Computed values

When the carbon-scandium pair (C$_\text{O}$–Sc$_\text{Hf}$) in HfZrO$_4$ [Pc] (polar orthorhombic phase, Hf and Zr in alternate (001) planes, charge +2, spin 1/2, on the O site with 1 Hf and 2 Zr at a mean 2.11 Å, about C1 symmetry, nucleus: Zr with 6 O at 2.02 to 2.35 Å and 1 C at 2.22 Å, 2.22 Å from the atom with the most spin) is calculated with PBEsol on HSE06 geometries (remark: the isotropic part is numerically unsure by about 3 MHz; the isotropic part lacks core polarization), the isotropic ⁹¹Zr hyperfine coupling a is 5.63 MHz.

We ran PBEsol on HSE06 geometries on the fluorine-hafnium pair (F$_\text{O}$–Hf$_\text{Zr}$) in monoclinic ZrO$_2$ (charge 0, spin 1/2, on the O site with 3 Zr at a mean 2.09 Å, about C1 symmetry, nucleus: Zr with 7 O at 2.07 to 2.26 Å, 3.39 Å from the atom with the most spin) (remark: hardly checked against measurements for such a metal; much of the isotropic part may be the PAW potential's error; the isotropic part is numerically unsure by about 3 MHz; the orbital term is left out, and may be large; the isotropic part lacks core polarization) and found that its isotropic ⁹¹Zr hyperfine coupling a is -5.83 MHz.

We ran HSE06 on the lutetium-zirconium pair (Lu$_\text{Hf}$–Zr$_\text{Hf}$) in monoclinic HfO$_2$ [P2$_1$/c] (charge 0, spin 1/2, about C1 symmetry, nucleus: Zr with 7 O at 2.01 to 2.27 Å, part of the defect, 3.8 Å from the atom with the most spin) (remark: the isotropic part is numerically unsure by about 3 MHz; the isotropic part lacks core polarization) and found that its isotropic ⁹¹Zr hyperfine coupling a is 0.35 MHz.

When the sulfur-zirconium pair (S$_\text{N}$–Zr$_\text{Al}$) in 2H-AlN (charge 0, spin 1, about C3v symmetry, nucleus: Zr with 4 N at 2.12 to 2.46 Å and 1 S at 2.43 Å, part of the defect and with the most spin) is calculated with HSE06 (remark: hardly checked against measurements for such a metal; much of the isotropic part may be the PAW potential's error; the isotropic part is numerically unsure by about 3 MHz; the orbital term is left out, and may be large; the isotropic part lacks core polarization), the isotropic ⁹¹Zr hyperfine coupling a is 69.1 MHz.

We ran DD-PBE0 on HSE06 geometries on the lanthanum-hydrogen pair (La$_\text{Zr}$–H$_\text{i}$) in ZrSiO$_4$ [I4$_1$/amd] (charge -1, spin 1/2, about C1 symmetry, nucleus: Zr with 8 O at 2.15 to 2.36 Å, with the most spin) (remark: hardly checked against measurements for such a metal; this charge is never the stable one; much of the isotropic part may be the PAW potential's error; the isotropic part is numerically unsure by about 3 MHz; the orbital term is left out, and may be large; the isotropic part lacks core polarization) and found that its isotropic ⁹¹Zr hyperfine coupling a is 178 MHz.